Calculated properties

1. monoclinic In3AsS3 [Cm, No. 8], +4.5% [001] uniaxial strain: r2SCAN meta-GGA wavenumber of the lowest-lying optical phonon at the Brillouin zone centre (negative if imaginary) 34.00 1/cm
2. Ga3AlP2Sb2 [R3m], -2.4% uniaxial strain along [11-20]: DFT (PBEsol) wavenumber of the lowest-lying optical phonon at the Brillouin zone centre (negative if imaginary) 37.69 1/cm
3. trigonal ScIrCoO6 [P312, No. 149], with the lattice vectors of LaIrCoO6: DFT (PBEsol) wavenumber of the lowest-lying optical phonon at the Brillouin zone centre (negative if imaginary) -221.8 1/cm
4. MoSi2-type Zr2Pd [I4/mmm, No. 139], shear strain of +1.5% between the [110] and [001] directions: EAM (force field) wavenumber of the lowest-lying optical phonon at the Brillouin zone centre (negative if imaginary) 143.1 1/cm
5. K2AlH5 [P4/mmm]: DFT (PBEsol) wavenumber of the lowest-lying optical phonon at the Brillouin zone centre (negative if imaginary) 103.8 1/cm, ε∞ (isotropic average) 3.062, polarization-averaged long-wavelength refractive index 1.750, birefringence (ne − no) 0.119
6. cubic BaFeO3 [Pm-3m, No. 221], under 3 GPa: PET-OMat-S (machine-learned potential) wavenumber of the lowest-lying optical phonon at the Brillouin zone centre (negative if imaginary) 175.0 1/cm
7. monoclinic Hf3S5Se [Cm, No. 8]: PET-MAD-S 1.6+D3(BJ) (machine-learned potential) wavenumber of the lowest-lying optical phonon at the Brillouin zone centre (negative if imaginary) 52.71 1/cm
8. Al4N3P [P3m1], at 3 GPa: MACE-MPA-0 (machine-learned potential) wavenumber of the lowest-lying optical phonon at the Brillouin zone centre (negative if imaginary) 102.0 1/cm